crystal; space group; system; theory; remark; defect formation energy [eV]
NiMg₆O₈; Fm3̄m; neutral Mg-site vacancy, 30-atom cell, chemical potentials of the pure elements; r2SCAN+rVV10; -; 9.32
ordered W₀.₇₅Mo₀.₂₅Si₂; Cmmm; neutral O in an interstitial position, 24-atom cell, chemical potentials of the pure elements; DFT-PBEsol; -; 1.24
RhIrLaSb₂; P4/nmm; neutral antisite Sb on the Rh sublattice, 30-atom cell, chemical potentials of the pure elements; DFT-PBEsol; -; 1.30
FrLiMgTe2; I-4m2; neutral Li vacancy, 25-atom cell, from the pure elements; MS1; doubtful: it includes the strain energy of another functional's geometry; 2.91